DFT results

formula; space group; system; expt.; method; remark; result
PdPtZn10; C2/m; -; -; PBEsol; -; minimum optical phonon frequency ω_min at the Γ point (imaginary modes negative) 60.47 1/cm
CrB-type VB; -; +2.4% (100) biaxial strain, out-of-plane dimension fixed; unstrained VB (Cmcm): band gap 0 eV (metallic, no gap); optB88-vdW; -; calculated band gap Eg 0.00 eV
gray As; -; under uniaxial strain of -1% in the [11-20] direction; -; r²SCAN+rVV10; -; "DOS within ~0.2 eV of EF 0.080 states/eV per atom; total energy per atom referenced to zero strain 0.636 meV atom⁻¹; uniaxial stress (+ tensile, − compressive) -0.906 GPa"
AlPt2Zn2Ga2; R-3m; on the lattice of MgPt2Zn2Ga2; -; HSE12s; -; DOS within ~0.2 eV of EF 0.266 states/eV per atom
Ba3As2P4N8O6; P-1, No. 2; under uniaxial strain of +1.2% in the [001] direction; -; r2SCAN; without LO-TO splitting; ω_max(Γ) 1181 1/cm
CaWS4 (calcium tungsten sulfide); I4_1/a, No. 88; -; -; HSE06; -; mean atomic volume 24.6 Å³ per atom
BaIrSiO6; P312; -2% uniaxial strain along [11-20]; -; SevenNet-l3i5 (machine-learned potential); -; "total energy per atom referenced to zero strain 2.256 meV atom⁻¹; uniaxial stress (+ tensile, − compressive) -2.518 GPa"
NiAs-type ScTe; P63/mmc; -1.5% uniaxial strain along [11-20]; -; r2SCAN; -; minimum optical phonon frequency ω_min at the Γ point (imaginary modes negative) 119.3 1/cm
wurtzite CdS; P63mc; -; band gap 2.42 eV (bulk); DSH; -; calculated band gap Eg 2.59 eV
TiV3C4; Pm-3m; -; -; HSE06; -; calculated band gap Eg 0.00 eV
ZrAuAl; P63/mmc; -; -; HSE06; without LO-TO splitting; ω_max(Γ) 335 1/cm
BaNi2Si2O7; I4/mmm, No. 139; -; -; r²SCAN+rVV10; not the ground state; mean atomic volume 9.8 Å³ per atom